DFT results

DFT-PBEsol run on rhombohedral IrLaAs₂ [R3̄m, No. 166] finished: E_form = -0.94 eV atom⁻¹
DFT-PBEsol run on monoclinic Tl₂TeCl₂Br₄ [C2/m, No. 12] finished: E_form = -0.77 eV atom⁻¹